DFT results

formula	system	theory	remark	ΔE of ligand uptake [eV]
bare monoclinic HfO2(-111)	reaction Hf(SCH3)2* + CH3SH(g) → Hf(SCH3)3* + H* (on O) at a top Hf atom (originally bonded to 6 O), 1.31 nm² cell	rev-vdW-DF2//r²SCAN+rVV10	not checked against measurements; a state may be metastable	0.38
5-fold site of α-AlF3(01-12)	reaction Al* + F* + H2(g) → AlH* + HF(g) at a top Al atom (originally bonded to 5 F), 1.92 nm² supercell	rev-vdW-DF2//r²SCAN+rVV10	not checked against measurements; a state may be metastable	2.15